Simulation summary

compound, system, functional, remark, "σ_peak (O K-edge absorption, 1st of 4 peaks) [Mb]", O K-edge absorption cross section at the 2nd of 4 peaks [Mb], O K-edge XANES peak cross-section (peak 3 of 4) [Mb], σ_abs at the 4th of 4 O K-edge maxima [Mb]
amorphous InGaZnO4 (cooled at 270 K/ps), "O atom (neighbours Zn at 1.94 Å (which has 4 O), Zn at 2.05 Å (4 O), In at 2.07 Å (5 O), Zn at 2.13 Å (4 O); 1.94 Å from the defect) at an O vacancy (charge +2; the missing O was bonded to 1 In, 1 Ga and 1 Zn; nearest metals Zn at 1.9 Å, In at 2.2 Å, Zn at 2.5 Å, Ga at 3.1 Å and Zn at 3.4 Å), 1 eV broadening, energy scale calibrated to ZnO's measured peak", r2SCAN with a full core hole, not checked against measurements; a learned potential made the glass; includes a lasting rearrangement of the glass, 1.15, 0.57, 0.58, 0.46